Computed values

[r2SCAN, harmonic] WURb₂Sb₂O₁₂ [C2/m], element: Rb: r2SCAN rms vibrational amplitude of Rb per Cartesian direction at 298 K = 0.278 Å